Computed values

r2SCAN predicts that ordered Sr0.5Ca0.5Zn2P2(010) surface [C2/m, no. 12] (6.0-Å-thick slab) has an IP of 4.2 eV.
PBEsol predicts that a boron atom occupying a carbon lattice site (next to 1 Si) in PbSi2C3 [P6_3mc, no. 186] (1/18 substitution) (remark: doubtful) has a net spin magnetization integrated over the cell of 0.207 μ_B and a maximum site-projected spin moment of 0.032 μ_B.